| compound | case | functional | nearest-neighbour distance d_NN of Br (neighbour: Al), charge 0 [Å] | displacement of Br from the lattice site in charge state 0 [Å] | nearest-neighbour distance d_NN of Br (neighbour: Al), charge -1 [Å] | displacement of Br from the lattice site in charge state -1 [Å] |
|---|---|---|---|---|---|---|
| yttrium aluminum garnet (Y3Al5O12) | Br substituting for O (Br_O) | DD-RSH-CAM | 2.29 | 0.27 | 2.41 | 0.37 |